First-principles data

Calculations on HgAg2GeTeSe3 (space group Cm, no. 8) with the study of doping limits (r2SCAN+rVV10, against HSE06's band edges) yield an n-type doping limit below the CBM of -0.11 eV, a p-type dopability limit above the valence band edge of 0.15 eV and a lower of the two doping limits, each measured into the gap from its band edge of -0.11 eV.
With the study of doping limits (r2SCAN, against HSE06's band edges), we obtain for SnCdAg2Te4 (space group I-42m, no. 121) an n-type doping limit below the CBM of 0.05 eV and a p-type dopability limit above the valence band edge of 0.02 eV.